Simulation summary

With r2SCAN, we obtain for ordered CdS0.8Se0.2 (space group I-4, No. 82) a ρ of 4.906 g/cm^3, a mean NN distance of 2.556 angstrom, a unit-cell edge length a of 9.372 angstrom, a cell length c of 5.929 angstrom and an average of the 4 shortest interatomic distances from the Cd site of 2.568 angstrom.
With AM05, we obtain for VZrP (space group P-62m, No. 189) an E_f of -1.13 eV per atom.